Computed values

## Bi2RuAlO6 (R-3), +1.5% biaxial strain in the (0001) plane, other dimensions held
PBEsol results
net spin moment: 0.10 μB per atom

## Sc4In3N7 (I4/mmm), I4/mmm order with 57% unlike pairs
HSE06 results
volume: 11.9 A^3/atom